formula	system	functional	remark	change on doping in the vacuum-level step (polarization's positive face minus polarization's negative face) [eV]
freestanding (0001)-oriented film of wurtzite ZnO (P63mc, 7 cation layers thick)	2×2 cell, with 2 × (OH⁻ added on the positive face and H⁺ added on the negative face), doped with 1 Ga for Zn and 1 N for O per 36 Å² cell, dopants in the outermost cation layer at the polarization's positive face	r2SCAN on r2SCAN+rVV10 geometries	not checked against measurements; sensitive to the arrangement of H	1.08